DFT results

Q: What does DFT (r2SCAN) give for GeNiPt2 [P4/mmm, tetragonal]?
A: The volume is 14 Å³ per atom.

Q: What does HSE06+D3 give for NaZrCl4 [P-1]?
A: The ΔE_f is -2.0 eV/atom.

Task: estimate the DFT (PBEsol) result for CuSi2Sr2Zn [P-6m2, hexagonal].
Answer: ρ(300 K) for 8 nm × 8 nm wire 25.5 μΩ·cm

Q: What does r2SCAN+rVV10 give for Al2CuITe3 [Cm, monoclinic]?
A: The ΔE_f is -0.5 eV/atom.